DFT results

3R-molybdenum(IV) telluride
functional: vdW-DF-cx
magnetic moment per atom: 0.00 μ_B/atom

Pd5CuHg3 (space group I4mm, tetragonal)
functional: r²SCAN
theoretical density: 13.61 g/cc
E_hull (compound itself excluded from the hull): 11 meV/atom
cohesion energy: 3.05 eV per atom
electronic density of states at the Fermi level N(EF): 0.28 per eV per atom

Sr2Nb2O7 (space group Cmc21)
functional: DD-r2SCANH with spin-orbit coupling
offset of the lowest direct gap above the band gap computed with DD-r²SCANH: 0.21 eV

ScSiSe (space group P4/nmm)
functional: GGA-PBEsol
formation enthalpy: -1.11 eV per atom

LiCu3Bi8Te2 (space group R3m, rhombohedral)
functional: r2SCAN+rVV10
mean atomic volume: 29.1 A^3/atom

RuI3 (ruthenium triiodide) (space group Pmmn, orthorhombic)
functional: r2SCAN+rVV10
calculated Kane energy at the minimum direct band gap: 0.01 eV

MoNS (space group R-3m, rhombohedral)
functional: r²SCAN
r2SCAN-calculated ε_inf: 13.23

Pd2PoTe (space group P-6m2, hexagonal)
functional: GGA-PBEsol
modulus of rigidity: 24 GPa
Young's modulus of elasticity: 67 GPa

Ra(N3)F (space group P4/nmm, tetragonal)
functional: HSE06
formation enthalpy: -1.20 eV per atom

CaCdO2 (space group R-3m, rhombohedral)
functional: r2SCAN+rVV10
magnetic moment per atom: 0.00 μ_B/atom

Rb2RuAs2 (space group Ibam, orthorhombic)
functional: r²SCAN
bulk modulus B: 24 GPa

GaAl2P3(100) (space group Amm2, orthorhombic)
functional: r²SCAN
remark: may be polar
surface energy γ: 1.11 J m-2

rutile germanium(IV) oxide (space group P42/mnm, tetragonal)
functional: r²SCAN
theoretical density: 6.19 g/cc
E_hull (compound itself excluded from the hull): -471 meV/atom
cohesion energy: 4.97 eV per atom
lab value: density = 6.2777 g/cm³ (rutile, 298 K, X-ray density), cohesive energy = 340.9 kcal/mol (rutile)

PbF2 (space group Fm-3m)
functional: r²SCAN
interband spacing to the next-higher band at the electron band edge: 3.52 eV
minimum VB1–VB2 splitting over states near the VBM: 1.62 eV
smallest principal effective mass of holes: 4.60 m_e
effective hole mass mh* along the direction of largest mass: 4.60 m_e
energy separation between the VBM and the opposite-spin valence band edge: 0.00 eV
separation ΔE between the top valence band and the next lower band at the hole band edge: 1.69 eV

MgNiO2 (space group R-3m, rhombohedral), temperature: 300
functional: r2SCAN+U
four-phonon scattering fraction for heat-carrying modes at 300 K from the Boltzmann transport equation with r2SCAN+U: 5.7 %
r2SCAN+U BTE phonon MFP at 50% thermal conductivity accumulation at 300 K: 31.2 nm
r2SCAN+U isotope effect P = κ_pure/κ_nat − 1 on the lattice thermal conductivity at 300 K: 5.4 %

Co3Ir (space group Pm-3m, cubic)
functional: r²SCAN
modulus of rigidity: 107 GPa
Young's modulus of elasticity: 278 GPa

Sr3NbO5 (space group P4/mmm), (110) surface
functional: r2SCAN+rVV10
vacuum work function: 2.56 eV

Cs4Ni3O5(O2) (space group C2/m, monoclinic)
functional: r2SCAN+U
calculated band-gap energy: 1.11 eV

Mg3Cd5SbN (space group P4mm, tetragonal)
functional: r²SCAN
smallest principal plasma frequency: 0.17 eV
max. eigenvalue of the ωp tensor: 5.28 eV
unscreened plasma frequency along a: 5.28 eV
intraband plasma frequency for b-axis polarisation: 5.28 eV
plasma frequency along the c axis: 0.17 eV
r.m.s. velocity on the Fermi surface: 8.57 10⁵ m/s

MgZn2As2 (space group P-3m1, trigonal), temperature: 300, bands: hse06, carriers: electrons, doping: 19
functional: strained cells' levels (r2SCAN, without spin-orbit coupling)
deformation potential Ξ of the conduction band: 2.7 eV

Cu2Te (dicopper telluride) (space group Fm-3m, cubic)
functional: r2SCAN+rVV10
theoretical density: 7.51 g/cc
cohesion energy: 3.48 eV per atom
lab value: Cu2Te (phase not stated): density = 7.27 g/cm³, cohesive energy = 3.18 eV per atom (heats of formation)

HgSb2 (space group P-3m1)
functional: r2SCAN+rVV10
modulus of rigidity: 17 GPa
Young's modulus of elasticity: 43 GPa

GeSi5 (space group Pbam, orthorhombic)
functional: HSE06
calculated band-gap energy: 1.26 eV

gamma-MgH2 (space group Pbcn)
functional: r²SCAN
a-axis lattice thermal conductivity at 300 K (r2SCAN, phonon BTE): 20.14 W/(m·K)
κph(300 K) parallel to b from the Peierls–Boltzmann equation at the r²SCAN level: 17.85 W/(m·K)
lattice thermal conductivity along the c axis at 300 K (BTE, r2SCAN): 23.32 W/(m·K)
phonon mean free path at 50% cumulative lattice thermal conductivity at 300 K (BTE, r2SCAN): 38.3 nm
κL (avg., isotopically pure, 300 K, r2SCAN-BTE): 22.84 W/(m·K)
four-phonon scattering rate of heat-carrying phonons normalized to their total rate at 300 K (Boltzmann equation, r2SCAN functional): 4.2 %